## Mg$_{6}$GeN$_{2}$Se (Fm$\bar{3}$m)
DFT (r2SCAN) results
shear modulus μ: 74 GPa
Young's modulus E: 175 GPa

## Ag$_{2}$GeTe$_{3}$ (Cc), (010) surface
r2SCAN+rVV10 results
surface formation energy: 0.4 J m⁻²

## KBa$_{6}$Ag$_{3}$Te$_{14}$ (P6$_{3}$/mcm)
r2SCAN+rVV10 results
E$_{f}$: -1.2 eV/atom

## KVWO$_{6}$ (Cc)
HSEsol results
mean atomic volume: 15 A^3/atom

## KSr$_{2}$Hg$_{2}$V$_{3}$O$_{12}$ (I4$_{1}$/acd), temperature: 300
DFT (r2SCAN) results
r2SCAN BTE lattice thermal conductivity along c at 300 K: 1.06 W/mK

## Ti4NbCN4 (P63/mmc)
anisotropic Eliashberg theory in r2SCAN results
T$_{c}$ (anisotropic Eliashberg, r2SCAN): 7.0 K

## RbPd$_{2}$Te$_{3}$ (R$\bar{3}$m)
r2SCAN+rVV10 results
E$_{f}$: -0.6 eV/atom

## RbPd$_{2}$P$_{2}$ (C2/c)
DFT (r2SCAN) results
E$_{f}$: -0.6 eV/atom